Computed values

Hf2ZrMoC4 (space group C2/m), +1.5% shear strain between [100] and [010]
functional: SevenNet-0 (machine-learned potential)
energy relative to the unstrained cell: 1.493 meV/atom
shear stress: 2.634 GPa

Nb2CN (space group Imm2), +1.5% biaxial strain in the (001) plane
functional: SevenNet-0 (machine-learned potential)
energy relative to the unstrained cell: 9.185 meV/atom
mean in-plane stress, positive in tension: 8.352 GPa

orthorhombic Co4Ni3Cu (space group Pmmm), +1.5% uniaxial deformation along [010]
functional: EAM (force field)
energy relative to the unstrained cell: 0.853 meV/atom
uniaxial stress, positive in tension: 1.676 GPa

trigonal ordered HfS0.5Se1.5 (space group P3m1), -2% isotropic strain within the (0001) plane
functional: MACE-MPA-0+D3(BJ) (machine-learned potential)
energy relative to the unstrained cell: 8.443 meV/atom
mean in-plane stress, positive in tension: -3.017 GPa